DFT results

Within DFT-r2SCAN, Hf2Te (C2/m) is found to have a G-modulus of 42 GPa and a Young modulus of 109 GPa.

Mn6Ge(10-1) surface (P2_1/m) was studied in RPBE (remark: relaxed again to an a axis 8% shorter than its try's), where its H adsorption energy (RPBE) equals -0.38 eV, its N adsorption energy (RPBE) equals -1.29 eV and its ΔE_H* − ΔE_N* (RPBE) equals 0.91 eV.

LuPa3N4 (P4/nmm) was studied in DFT-r2SCAN, where its formation energy per atom equals -1.84 eV/atom.

SrPb2V2O8(0001) surface (R-3m) was studied in DFT-r2SCAN, where its ionisation energy equals 6.08 eV.

Mg2PI (P-3m1) was studied in DFT-HSE06, where its formation energy per atom equals -0.92 eV/atom.

Within learned potential, on a structure that it relaxed and DFT didn't, the (001) surface of TlScHfSe4 (Pnma) is found to have a CO adsorption energy E_ads by machine-learned force field (MLFF-optimised geometry, not re-optimised with DFT) of -0.51 eV.

ThMgPN (P4/nmm) was studied in the study of doping limits (r²SCAN, against HSE06's band edges), where its p-type doping limit above the VBM equals 0.67 eV and its n-type doping limit below the CBM equals -0.12 eV.

Measurements on Cu2Sb (P4/nmm) find a density of 8.42 g/cm³ (cuprostibite, calculated from cell, natural mineral, X-ray). Within DFT-r2SCAN, cuprostibite (dicopper antimonide) is found to have a mass density of 8.53 g/cm3, a cohesive energy of the solid of 3.41 eV/atom and an electronic density of states at the Fermi level N(EF) of 0.272 per eV per atom.